Simulation summary

θ-Al2O3 [C2/m], Mg on Al's site next to a vacancy of Al, charge -1, spin 3/2, on the Al site with 4 O at a mean 1.77 Å and the Al site with 6 O at a mean 1.93 Å, about Cs symmetry, nucleus: Al with 6 O at 1.80 to 1.99 Å, part of the defect, 6.25 Å from the atom with the most spin
functional: DFT-HSE06
remark: the ground state is unsure
quadrupole coupling eQVzz/h of ²⁷Al: -7.24 MHz
field-gradient asymmetry η: 0.45
net spin on the atom (in its Voronoi cell): -0.003 electrons
net s spin on the atom (in its PAW sphere): -0.002 electrons
net p spin on the atom (in its PAW sphere): -0.003 electrons